DFT results

According to optB86b-vdW, few-layer MoS2 (8 layers, stacked AbA/BcB/CaC/AbA/BcB/CaC/AbA/BcB) (stacking notation starts at the bottom, capitals mark anions) (remark: not checked against measurements) has a lattice parameter fixed to that of the isolated monolayer of 3.161 angstrom, an interlayer E_bind (per interface) of 25.25 meV/Å², an out-of-plane potential difference (top minus bottom, in vacuum) of -416.9 mV and an out-of-plane 2D polarisation (positive upwards) of -3.691 pC/m.